DFT results

* low-density amorphous InGaZnO4 (4.75 g/cm³), In atom (neighbours O at 2.08, 2.10, 2.11 and 2.38 Å; nearest metal Ga at 3.04 Å; 1.92 Å from the defect) at an O vacancy (charge +1; the missing O was bonded to 1 In and 1 Ga; nearest metals Ga at 1.9 Å, In at 1.9 Å, In at 3.2 Å, Zn at 3.5 Å and Zn at 3.9 Å): r²SCAN (remark: a learned potential made the glass; this form is never the stable one in HSE06) local s spin magnetization inside the PAW sphere 0.051 electrons, p-electron spin moment of the atom within its PAW sphere 0.066 electrons, n_d↑ − n_d↓ in the atom's PAW sphere 0.007 electrons